Computed values

F6 K2 V1 in #139
functional: r²SCAN
cell volume per atom: 15.2 Å³/atom

Mn1 Mo2 O7 in #149
functional: r2SCAN+U
E_form: -1.95 eV atom⁻¹

F7 Fe2 Rb1 in #189
functional: GGA-PBE
net magnetisation μ0M calculated with the PBE functional: 0.00 T

Cs3 Cu1 O5 Rh1 in #12
functional: r²SCAN
D_calc: 4.37 g/cm3
formation energy with respect to competing phases: -3 meV atom⁻¹
atomisation energy per atom: 3.75 eV atom⁻¹

C2 N1 Ti4 in #13, ion: Cu, by: interstitial
functional: the learned potential PET-MAD (on structures that it relaxed and DFT didn't)
Cu interstitial migration energy Em (machine learning interatomic potential): 1.73 eV

Br1 Gd1 I5 Y1 in #1
functional: r2SCAN+rVV10
remark: the magnetic order is undecided
maximum local magnetic moment: 6.98 μ_B
magnetic polarization J: 0.25 T
E(lowest non-FM order) − E(FM): 0.0 meV per magnetic atom

Cr2 Se6 V3 in #149
functional: r²SCAN
cell volume per atom: 18.9 Å³/atom

La1 Ni1 Si1 in #109
functional: GGA-PBE
E_form: -0.72 eV atom⁻¹